First-principles data

La3Cu2Zn2Si4 (Immm, No. 71) | r²SCAN | wavelength of the dip in reflectivity: 700 nm | R at the reflectance dip: 47 %
UPd2Si2 (I4/mmm, No. 139) | r²SCAN | ε″ (interband, 3 eV): 9.1 | ε″ (interband, 5 eV): 9.1
AuZrF6 (P-1, No. 2) | r2SCAN+rVV10 | number of 5d electrons per gold atom in filled states: 9.1 | DOS-weighted average of E − E_VBM over occupied Au 5d states: -1.94 eV | number of 4d electrons per zirconium atom in filled states: 1.5 | DOS-weighted average of E − E_VBM over occupied Zr 4d states: -4.43 eV | number of 2p electrons per fluorine atom in filled states: 5.6 | DOS-weighted average of E − E_VBM over occupied F 2p states: -3.62 eV
Hf2ZrIr9 (P4/mmm) | r²SCAN (remark: metallic, and in good metals electrons carry most of the heat) | ratio of bulk to shear moduli (K/G): 1.78 | vl: 5.15 km/s | transverse sound velocity: 2.92 km/s | vm: 3.24 km/s | Debye temperature: 388 K | κ_min: 0.99 W/m-K
Ba2ZnTe2F2 (P-4m2) | r2SCAN+rVV10 | electron DOS effective mass: 0.35 m₀ | 300 K effective density of conduction-band states NC: 5.3e+18 cm^-3 | energy separation to the next conduction band: 0.46 eV | effective mass of a hole (m*h): 1.0 m₀ | m*_DOS,h: 3.8 m₀ | effective density of states in the valence band at 300 K: 1.8e+20 cm^-3
mullite-type Al8O5(BO4)(BO3)3 | HSE06 | calculated Eg: 6.19 eV
Pd5Zn6 (Immm, No. 71) | r²SCAN | ε′(633 nm): -10 | dielectric loss factor ε″ at 633 nm wavelength: 11
SrRh2Al10 (Cmcm, No. 63) | r²SCAN | ε″ (interband, 0.5 eV): 52 | ε″ (interband, 0.75 eV): 48 | ε″ (interband, 1 eV): 38 | ε″ (interband, 1.25 eV): 37 | ε″ (interband, 1.5 eV): 37 | ε″ (interband, 2 eV): 36